SrReO$_3$ (P6$_3$mc, hexagonal) by MACE-MPA-0 (machine-learned potential) (remark: doubtful: it relaxed to a cell whose proportions differ from the given one's by over 8%) → atomic volume 14.4 Å3/atom
Pb$_2$TeS (R$\bar{3}$m, rhombohedral) by GW (G0W0 from LDA) → theoretical E$_g$ 0.71 eV
Pb$_5$C$_4$Ge (Imm2, orthorhombic) by TPSS → atomic volume 21.8 Å3/atom
SnGeSi (P3m1, trigonal), +1.2% uniaxial strain along [0001] by DFT (PBE) → density of states within about 0.2 eV of the Fermi energy 0.046 states/eV per atom, E(ε) − E(0) 1.272 meV/atom, uniaxial stress (+ tensile, − compressive) 1.325 GPa
NbTa$_5$IrPt (Pmm2, orthorhombic), +2% biaxial strain in the (100) plane, other dimensions held by r2SCAN meta-GGA → theoretical E$_g$ 0.00 eV
L12 Ag3Au (Pm-3m) by EAM (force field) → atomic volume 16.8 Å3/atom
NaAgCl$_2$ (P4/mmm, tetragonal) by DFT (PBE) → ε(0) 11.5
Li$_2$ThN$_2$ (P$\bar{3}$, trigonal) by HSEsol → theoretical E$_g$ 3.17 eV